Calculated properties

Pb2Mn3(HPO4)2(PO4)2 (P21/c) by r2SCAN meta-GGA => calculated density 4.79 g/cm3, formation energy ΔE_cp relative to the most competing phases -2 meV per atom, cohesion energy 5.04 eV atom⁻¹
FeZr2B3 (P63/mmc) by r2SCAN meta-GGA (remark: the magnetic order is undecided) => magnetic moment 0.26 μ_B/atom
V2HgO6 (C2/m) by DFT (PBE) => magnetic moment 0.00 μ_B/atom
RhNaGeO4 (P4122) by r2SCAN meta-GGA => heat of formation -1.58 eV atom⁻¹
NbCuBr4Cl2 (P1) by r²SCAN+D4 => calculated band gap 1.27 eV
VSe4 (C2/c) by r²SCAN+rVV10 => magnetic moment 0.20 μ_B/atom
Co2DyGe2 (I4/mmm) by DFT (PBE) => volume 15.8 A^3/atom
Fe4K2O7 (P-31m) by r²SCAN+U fit to orders, Monte Carlo => Néel temperature from energy mapping 738 K
Cs2AgNiF6 (Pmma) by r²SCAN+U => volume 15.9 A^3/atom
Cd3Pd2Y12 (I4/mmm) by r2SCAN meta-GGA => magnetic moment 0.09 μ_B/atom
HfFe2LuO6 (Pc) by r²SCAN+U => calculated density 8.31 g/cm3
Li5ReO6 (C2/m) by DFT (PBE) => calculated density 4.95 g/cm3, formation energy ΔE_cp relative to the most competing phases -95 meV per atom, cohesion energy 4.87 eV atom⁻¹